As5 Ga3 In2 (R3m) was studied in SevenNet-l3i5 (machine-learned potential), where its E_f equals -0.28 eV atom⁻¹. Al1 Ga1 In2 O6 (Cm) was studied in MACE-MPA-0+D3(BJ) (machine-learned potential), where its E_f equals -2.12 eV atom⁻¹. rock-salt CaSe (Fm-3m) was studied in DFT (PBE), where its E_f equals -2.03 eV atom⁻¹. Experimentally, it has a formation enthalpy of -368.2 kJ/mol, or -1.908 eV/atom (single crystal, 298 K). An atomically thin sheet of Nb1 S2 Te2 W1 (Cm) (1 monolayer) was studied in rev-vdW-DF2, where its E_f equals -0.53 eV atom⁻¹. Au3 Ca3 P1 Sb2 (P-6) was studied in r2SCAN meta-GGA, where its E_f equals -0.87 eV atom⁻¹. As1 Be1 Ge1 P1 (R3m) was studied in r²SCAN+D3(BJ) (remark: doubtful: it includes the strain energy of another functional's geometry), where its E_f equals -0.20 eV atom⁻¹. Within DFT (PBEsol), Ag1 As1 K2 (Cmcm) (remark: doubtful: it includes the strain energy of another functional's geometry) is found to have an E_f of -0.37 eV atom⁻¹. Within rSCAN, La3Pt2 (R-3) (remark: doubtful: it includes the strain energy of another functional's geometry) is found to have an E_f of -1.06 eV atom⁻¹. Within SevenNet-0 (machine-learned potential), cubic Laves phase HfNi2 is found to have an E_f of -0.49 eV atom⁻¹. Within r2SCAN meta-GGA, Al2 Ga3 Sb5 (Imm2) is found to have an E_f of -0.24 eV atom⁻¹. Within PET-OMat-S (machine-learned potential), Al1 B2 (P6/mmm) is found to have an E_f of -0.03 eV atom⁻¹. Measurements on Al1 B2 (P6/mmm) find a formation enthalpy of -67 kJ/mol (hexagonal). Br1 Cl4 I1 Li6 (Cmmm) was studied in PET-OMat-S (machine-learned potential), where its E_f equals -1.76 eV atom⁻¹.